First-principles data

* VBO4 in I-4, electrons: r2SCAN + SOC (remark: The electrons are so heavy that they may hop rather than move in bands, which the calculation assumes) highest power factor over relaxation time (300 K) 19 ×10¹⁰ W/(m K² s), highest power factor over relaxation time (600 K) 19 ×10¹⁰ W/(m K² s), highest power factor over relaxation time (900 K) 17 ×10¹⁰ W/(m K² s)
* Ba₂Cu(PO₄)₂ in No. 12: r2SCAN isochoric specific heat at 298 K 0.430 J/(g K)